Calculated properties

a search for hops corrected in HSE06 (with a learned potential, which alone relaxed some or all structures) predicts that orthorhombic ordered Rb<sub>0.5</sub>Li<sub>0.5</sub>Cl in Cmcm (ion: Li, by: vacancy, directions: 1) has an E<sub>m</sub>(V_Li) along the lowest-barrier path (HSE06) of 0.41 eV.